{"formula": "Y-Pt-Cu-Sn compound Y2Pt3CuSn4", "sg": "P-4m2", "xc": "r2SCAN", "ε1 at 633 nm": 1.6, "imaginary part of the dielectric function at 633 nm": 14}